Simulation summary

With HSE06 hybrid DFT, we obtain for Bi on Se's site in α-GeSe [Pnma] a nearest-neighbour Bi–Ge distance, charge state +1 of 2.75 Å, a Bi off-site displacement, q = +1 of 0.41 Å, a nearest-neighbour Bi–Ge distance, charge state 0 of 2.75 Å, a Bi off-site displacement, q = 0 of 0.11 Å, a nearest-neighbour Bi–Ge distance, charge state -1 of 2.73 Å and a Bi off-site displacement, q = -1 of 0.20 Å.